Computed values

We ran HSE06 on TaNbPdNi (P4mm) and found that its density of states within about 0.2 eV of the Fermi level is 0.407 states/eV per atom and its mean Fermi velocity is 5.420 10⁵ m/s.
We ran r2SCAN on ordered LiIn0.5Ga0.5SeTe (C2) and found that its hole mass (harmonic mean over directions) is 0.439 m_e.
When Ga7As4Sb3 (R3m) (at 2 GPa) is calculated with HSE06, the volume is 25 Å³ per atom.
We ran AFQMC on B4P2BiSb (P-4m2) and found that its cohesive energy is 4.389 eV/atom.
We ran HSE06 on ordered KCuSe0.25S0.75 (Imm2) (-2.4% biaxial strain in the (010) plane) and found that its computed smallest direct gap is 1.400 eV, its energy relative to the unstrained cell is 12.04 meV/atom and its mean in-plane stress, positive in tension is -3.721 GPa.
When MoSi2 (molybdenum disilicide) (P4/mmm) (on the lattice of MoAl2) is calculated with PBEsol, the density of states within about 0.2 eV of the Fermi level is 0.617 states/eV per atom, the Drude plasma energy (mean over directions) is 7.275 eV, the Drude plasma energy (in the basal plane) is 7.439 eV, the Drude plasma energy (along c) is 6.936 eV, the resistivity times mean free path, ρλ (mean over directions) is 7.478 10⁻¹⁶ Ω m² and the resistivity times mean free path, ρλ (in the basal plane) is 7.252 10⁻¹⁶ Ω m².
We ran r2SCAN on Sr2In2PAs (P-6m2) (on the lattice of Sr2Au2PAs) and found that its lowest optical phonon at the zone centre (negative if imaginary) is -85.10 cm⁻¹.
When ordered PtSe0.5S0.5 (Fmmm) (-1.5% uniaxial strain along [100]) is calculated with GLLB-SC, the computed band gap is 0.4 eV.
When ScHfZnGa (P4mm) is calculated with PET-OMat-S (machine-learned potential), the volume is 18 Å³ per atom.
We ran r2SCAN on LaZnSi (I4_1md) (remark: without LO-TO splitting) and found that its top optical phonon is 313 cm⁻¹.
We ran HSE06 on HfCoGe2 (P4/nmm) and found that its shear modulus (Hill average) is 93.22 GPa, its Young's modulus (Hill average) is 230.4 GPa, its elastic constant C11 is 251.2 GPa, its elastic constant C12 is 95.61 GPa, its elastic constant C13 is 101.1 GPa and its elastic constant C33 is 212.9 GPa.
We ran PBEsol on YScCTe (P6_3mc) and found that its volume is 20 Å³ per atom.